* CuLa$_{2}$NiPd in P2$_{1}$/m, #11: hybrid DFT (HSE06) DOS within ~0.2 eV of E$_{F}$ 0.522 states/eV per atom
* I$_{6}$Li$_{2}$Pd, Na$_{\mathrm{Li}}$ in a sheet, 1-in-8 replacement: r2SCAN+rVV10 electron affinity 5.51 eV